Computed values

Task: estimate the DFT-HSE06 result for a Mg-on-Hf substitution (MgHf) in 1T-HfS2 [P-3m1].
Answer: minimum Mg–S interatomic distance in charge state 0 2.42 Å, Mg dopant offset from the lattice site at q = 0 0.45 Å, minimum Mg–S interatomic distance in charge state -2 2.58 Å and Mg dopant offset from the lattice site at q = -2 0.01 Å

Task: estimate the DFT-HSE06 result for a Mg-on-Mo substitution (MgMo) in rhombohedral MoS2.
Answer: minimum Mg–S interatomic distance in charge state -3 2.47 Å and Mg dopant offset from the lattice site at q = -3 0.01 Å